Simulation summary

rev-vdW-DF2 run on elementary step RuCl4* + H* ⟶ RuCl3* + HCl* on H-precovered Ru(0001) at 11.8 H per nm², lateral cell area: 1.02 nm² (remark: the barrier may be too high, as the path starts above the reactants' lowest state; the barrier may be too low, as DFT didn't follow the whole path; DFT didn't follow the whole path) finished: Ru-Cl distance in the transition state (breaking bond) = 2.57 Å, Cl-H distance in the transition state (forming bond) = 1.60 Å, magnitude of the transition state's imaginary frequency (rigid slab) = 758 cm-1, net Bader charge on the adsorbate in the transition state = -0.72 e, zero-point correction to the forward barrier = -0.12 eV